When Ga2BN3 (Imm2) is calculated with HSE12s, the calculated minimum direct energy gap is 4.289 eV.
When KZrF5 (Immm) is calculated with DFT-LDA (remark: doubtful), the CBM effective mass is 2.62 m₀.
When a neutral Pt vacancy in Hf2Pt3Ni3 (P63/mmc) (48-atom cell, from the pure elements) is calculated with DFT (PBEsol), the formation energy is 2.6 eV.
When Al3GaB8 (Fmmm) is calculated with OFR2 (remark: doubtful: it includes the strain energy of another functional's geometry), the mixing enthalpy with respect to P6/mmm AlB2 and P6/mmm GaB2 is 13.76 meV per atom.
We ran r2SCAN meta-GGA on Hf2AgS4 (Fd-3m) and found that its electronic density of states near the Fermi level (within about 0.4 eV) is 0.373 states/eV per atom.
We ran DFT-LDA on a sheet of Hf3Ti2Se10 (C2/m) (2 layers) and found that its electronic density of states near the Fermi level (within about 0.2 eV) is 0.189 states/eV per atom.
When BaRuRhP2 (I-4m2) is calculated with DFT-LDA, the electronic density of states near the Fermi level (within about 0.4 eV) is 0.413 states/eV per atom.
When La2CoRhO6 (R-3) is calculated with PET-OMat-S (machine-learned potential) (remark: without LO-TO splitting), the highest optical phonon frequency at Γ is 543 cm⁻¹.
When W2Pd3Pt3 (C222) is calculated with HSE03, the electronic density of states near the Fermi level (within about 0.4 eV) is 0.456 states/eV per atom.
When a neutral Ag vacancy in Co2AgAl4 (R-3m) (28-atom cell) is calculated with MS0, the electronic density of states near the Fermi level (within about 0.4 eV) is 0.445 states/eV per atom, the spin polarization near the Fermi level is -23.74 %, the cell spin magnetic moment is 7.301 μ_B and the maximum local spin moment is 1.090 μ_B.
When the (010) NbPdSi surface (Pnma) (3.7 Å film) is calculated with rMS-RPBEl (remark: doubtful: it includes the strain energy of another functional's geometry), the surface energy σ is 2.2 J/m2.
When the (110) Sc4Ni2GaGe4 surface (C2/m) (11.4 Å film) is calculated with HSE06 hybrid DFT (remark: doubtful: it includes the strain energy of another functional's geometry), the surface energy σ is 1.8 J/m2.